Simulation summary

| crystal | system | method | shortest distance from the molecule's N to the surface's Pt [Å] | shortest distance from the molecule's Hf to the surface's Pt [Å] | height of the precursor's Hf above the undisturbed layer's top heavy atom [Å] | net Bader charge of the adsorbed molecule [e] |
|---|---|---|---|---|---|---|
| clean platinum (111) surface | tetrakis(dimethylamido)hafnium adsorbed on a full inhibitor layer of aniline (bound by aniline → aniline*; 1.8 per nm²), less one molecule per cell,, 1.67 nm² supercell | r2SCAN+rVV10 | 2.10 | 2.74 | -0.4 | 0.45 |